DFT results

We ran r²SCAN-D4/SMD//B3LYP-D4 on the aqueous-phase H2O2 oxidation of the Si(OH)3-SiH(SiH3)2 cluster model of Si at its Si-Si bond (1 M etchant, +3 explicit H2O, multi-step oxidation) (remark: this method missed its lab check; in ωB97M-V/SMD it lies below a neighboring minimum, so is no barrier from that side) and found that its Gibbs energy of the first transition state relative to the separated reactants (Si-O forms and H transfer, 25 °C) is 59.4 kJ/mol.